First-principles data

[PBE] LaNi2Sn2 in I4/mmm: formation energy from the elements = -0.44 eV per atom
[PBEsol] Au2CuSn3 in P-3m1: formation energy from the elements = -0.18 eV per atom
[SCAN] Al3BSb2As2 in Pmm2: formation energy from the elements = -0.09 eV per atom
[PBE] LuMn6Ge6 in P6/mmm: formation energy from the elements = -0.31 eV per atom
[RPBE] ScGaN2 in P3m1 (remark: doubtful: it includes the strain energy of another functional's geometry): formation energy from the elements = -0.97 eV per atom
[SevenNet-0 (machine-learned potential)] PbBi2ZrO6 in Pmm2: formation energy from the elements = -1.67 eV per atom
[PET-MAD-S 1.6 (machine-learned potential)] Ba3ZnP2S in P4/mmm: formation energy from the elements = -1.47 eV per atom
[PET-OMat-S (machine-learned potential)] ordered W0.5Mo0.5N in P3m1: formation energy from the elements = -0.39 eV per atom
[PBE] As2S2Te in I41md: formation energy from the elements = 0.15 eV per atom
[revPBE] FeCo2PdB4 in Pm (remark: doubtful: it includes the strain energy of another functional's geometry): formation energy from the elements = -0.19 eV per atom
[PBE] NaBiHf2O6 in P4mm: formation energy from the elements = -2.57 eV per atom
[PBEsol] NbTiMo2Si8 in Pm: formation energy from the elements = -0.40 eV per atom
[r2SCAN] MnFe3Ni12 in P4/mmm (remark: doubtful: it includes the strain energy of another functional's geometry): formation energy from the elements = -0.15 eV per atom
[PBE] La5Co3Al2 in I2_13: formation energy from the elements = -0.26 eV per atom
[PBEsol] IrZrP2 in P4/nmm: formation energy from the elements = -0.88 eV per atom
[LDA] Sn2WMoS8 in Pmm2: formation energy from the elements = -0.57 eV per atom
[PET-OMat-S (machine-learned potential)] 33R-SiC in R3m: formation energy from the elements = -0.26 eV per atom [experiment: SiC (phase not stated): formation enthalpy -65.3 kJ/mol (298 K, marked uncertain)]
[BLYP+D3] Ga3AsSb2 in P3m1: formation energy from the elements = -0.28 eV per atom
[PBE+D3] Ga4PBi2Sb in I-42m: formation energy from the elements = -0.11 eV per atom
[r2SCAN] Cs2Zn3ZrF12 in R-3m: formation energy from the elements = -3.12 eV per atom
[MS2] LaLuSc2O6 in P-3m1 (remark: doubtful: it includes the strain energy of another functional's geometry): formation energy from the elements = -3.52 eV per atom
[PBEsol] Pt2MgCoO4 in P2/m: formation energy from the elements = -1.24 eV per atom
[rev-vdW-DF2] ordered Zn0.5Cd0.5Se in P4mm: formation energy from the elements = -0.11 eV per atom
[PBE] Sb2Se3 in P61 (remark: doubtful: it includes the strain energy of another functional's geometry): formation energy from the elements = -0.15 eV per atom [experiment: Sb2Se3 (Pnma): formation enthalpy -127.7 kJ/mol (298 K)]